TlAsF6 (R-3) was studied in r2SCAN, where its ab-plane effective electron mass equals 0.81 m_0 and its electron effective mass along c equals 1.4 m_0.
K3Al2(PO4)3 (Pna21) was studied in r2SCAN, where its average partial charge on potassium by Bader partitioning equals 0.89 e, its average partial charge on aluminum by Bader partitioning equals 2.59 e, its average partial charge on phosphorus by Bader partitioning equals 3.89 e and its average partial charge on oxygen by Bader partitioning equals -1.63 e.
Within r2SCAN+rVV10, InTiS2 (P3m1) is found to have an unscreened plasma energy of the conduction electrons of 4.37 eV, a lowest of the three principal unscreened plasma energies of 1.91 eV, a lowest bulk plasmon energy of 7.89 eV, a Q_LSP (−ε′/ε″) at 633 nm of 0.17, a solar absorptivity of the opaque material of 47 % and a light transmittance τ_v of a 10 nm layer of 42 %.
EuB2H6 (C2/m) was studied in r2SCAN, where its effective hole mass parallel to b equals 8.8 m_0, its hole band mass in a direction inclined at 8° to [100] equals 17 m_0 and its effective hole mass along a direction tilted 8° from the normal to the a–b plane equals 40 m_0.
BaCa₂MoN₄ (Pbca, no. 61) was studied in r2SCAN, where its hole effective mass along the c axis equals 5.7 m_0, its effective hole mass parallel to b equals 7.0 m_0 and its hole effective mass along a equals 7.5 m_0.
Rb₂LiMnBr₅ (Cmc2₁, no. 36) was studied in r2SCAN+U+rVV10, where its magnetic moment equals 0.0 Bohr magnetons per atom.
Within r2SCAN, Sc₃NbRu₄ (I4/mmm, no. 139) is found to have a number of 3d electrons per scandium atom in filled states of 1.8, a normalized first moment of the occupied Sc 3d projected density of states about E_F of -1.95 eV, a number of 4d electrons per niobium atom in filled states of 4.0, a normalized first moment of the occupied Nb 4d projected density of states about E_F of -2.66 eV, a number of 4d electrons per ruthenium atom in filled states of 7.5 and a normalized first moment of the occupied Ru 4d projected density of states about E_F of -2.03 eV.
La₃SbTe₂ (Immm, no. 71) was studied in r2SCAN+rVV10, where its DOS at E_F equals 0.52 per eV per atom.